Simulation summary

α-Ce(SO4)2·4H2O / r2SCAN+rVV10 / mean Ce on-site force constant 311 N/m / mean H on-site force constant 248 N/m / mean S on-site force constant 1180 N/m / mean O on-site force constant 418 N/m
CrTl2O4 (C2/m, monoclinic) / r2SCAN meta-GGA / hull distance 0.0 meV/atom / cohesion energy 4.26 eV/atom / density 6.99 g cm⁻³ / spin-orbit-corrected formation energy per atom -1.490 eV/atom [measured: CrTl2O4 (Pnma): density 6.91 g/cm³, formation enthalpy -225.8 kcal/mol (298 K)]